First-principles data

A hafnium-for-aluminum substitution adjacent to a beryllium-for-aluminum substitution in wurtzite aluminum nitride (charge -1, spin 1/2, about C1 symmetry, nucleus: Hf with 5 N at 2.00 to 2.74 Å, part of the defect and with the most spin) was studied in DD-PBE0 on HSE06 geometries (remark: hardly checked against measurements for such a metal; the orbital term is left out, and may be large; the isotropic part lacks core polarization), where its ¹⁷⁷Hf isotropic hyperfine parameter a_iso equals 91.0 MHz and its ¹⁷⁷Hf anisotropic hyperfine parameter b (A∥ = a + 2b) equals 19.6 MHz.
An yttrium-for-hafnium substitution adjacent to a silicon-on-hafnium antisite defect in hafnon (hafnium orthosilicate) (charge 0, spin 1/2, about Cs symmetry, nucleus: Hf with 8 O at 2.11 to 2.29 Å, 4.64 Å from the atom with the most spin) was studied in HSE06 (remark: a lower, rearranged state exists; the isotropic part lacks core polarization), where its ¹⁷⁷Hf isotropic hyperfine parameter a_iso equals -1.26 MHz and its ¹⁷⁷Hf anisotropic hyperfine parameter b (A∥ = a + 2b) equals -0.04 MHz.
A tungsten-for-hafnium substitution adjacent to a barium-for-hafnium substitution in monoclinic hafnium dioxide (charge -2, spin 1, about C1 symmetry, nucleus: Hf with 7 O at 1.93 to 2.48 Å, 3.53 Å from the atom with the most spin) was studied in PBEsol on HSE06 geometries (remark: hardly checked against measurements for such a metal; the isotropic part lacks core polarization), where its ¹⁷⁷Hf isotropic hyperfine parameter a_iso equals 6.51 MHz and its ¹⁷⁷Hf anisotropic hyperfine parameter b (A∥ = a + 2b) equals 0.57 MHz.
Within PBEsol on HSE06 geometries, an yttrium-for-zirconium substitution adjacent to a carbon-for-oxygen substitution in ordered Hf0.5Zr0.5O2 (Pc) (polar orthorhombic phase, Hf and Zr in alternate (001) planes, charge 0, spin 1/2, on the O site with 2 Hf and 1 Zr at a mean 2.11 Å, about C1 symmetry, nucleus: Hf with 6 O at 2.05 to 2.24 Å and 1 C at 2.17 Å, 2.17 Å from the atom with the most spin) (remark: this charge is never the stable one; the isotropic part lacks core polarization) is found to have a ¹⁷⁷Hf isotropic hyperfine parameter a_iso of -12.1 MHz and a ¹⁷⁷Hf anisotropic hyperfine parameter b (A∥ = a + 2b) of -0.46 MHz.